Simulation summary

Q: What does r2SCAN meta-GGA give for Ti3Ag3Pt2 in R-3m (2 + 2 superlattice)?
A: The atomic volume is 16.5 Å³/atom.

Q: What does r2SCAN meta-GGA give for Zr2HfN in No. 36?
A: The atomic volume is 17.9 Å³/atom.

Q: What does SevenNet-0 (machine-learned potential) give for Ag2SnAsP in P2/c (2 + 2 superlattice)?
A: The atomic volume is 21.6 Å³/atom.

Q: What does r2SCAN meta-GGA give for Mg2SiGeO6 in No. 12 (1 + 1 superlattice)?
A: The atomic volume is 8.6 Å³/atom.